Simulation summary

compound, space group, system, method, E_vac − E_VBM at the G0W0 level [eV], electron affinity χ at the G_0W_0 level [eV]
RhNbO4, P-421m, (110)-oriented surface, "G0W0 from r²SCAN, with the vacuum from r²SCAN", 6.83, 4.64